1. ScCsF₄ [P4/mmm]: DFT (PBE) density 3.61 g/cm³, energy above competing phases 8 meV/atom, cohesive energy 5.19 eV/atom
2. TaCuLi₂Te₄ [P222]: r²SCAN+rVV10 density 5.52 g/cm³, energy above competing phases 91 meV/atom, cohesive energy 3.78 eV/atom
3. Cu₃Ba₂O₄Cl₂ [I4/mmm]: r²SCAN+rVV10 density 4.79 g/cm³, energy above competing phases 18 meV/atom, cohesive energy 4.62 eV/atom
4. Ba2RuO6 [Fm-3m]: DFT (PBE) density 5.62 g/cm³, energy above competing phases 42 meV/atom, cohesive energy 4.91 eV/atom
5. Ti3AuO [Pm-3m]: DFT (PBE) density 8.39 g/cm³, energy above competing phases -47 meV/atom, cohesive energy 5.71 eV/atom, states at Fermi level 0.89 per eV per atom
6. RhPd3 [Pm-3m]: DFT (PBE) density 11.70 g/cm³, energy above competing phases 75 meV/atom, cohesive energy 4.14 eV/atom, states at Fermi level 1.89 per eV per atom
7. ErIrGe [Pnma]: DFT (PBE) density 12.90 g/cm³, energy above competing phases -37 meV/atom, states at Fermi level 0.34 per eV per atom
8. RbNb3O2N4 [Cmcm]: r²SCAN+rVV10 density 4.87 g/cm³, energy above competing phases 33 meV/atom, cohesive energy 6.24 eV/atom
9. HfTa2VO6 [P-1]: DFT (PBE) density 8.41 g/cm³, energy above competing phases 31 meV/atom, cohesive energy 7.29 eV/atom
10. Pd₆As₂Se₁₁ [P1]: r2SCAN meta-GGA density 5.79 g/cm³, cohesive energy 3.35 eV/atom
11. NbTaSe [P4/nmm]: r²SCAN+rVV10 density 10.38 g/cm³, energy above competing phases -13 meV/atom, cohesive energy 6.56 eV/atom, states at Fermi level 0.57 per eV per atom
12. CoReB [Pnma]: r2SCAN meta-GGA density 14.48 g/cm³, energy above competing phases 27 meV/atom, cohesive energy 6.37 eV/atom, states at Fermi level 0.62 per eV per atom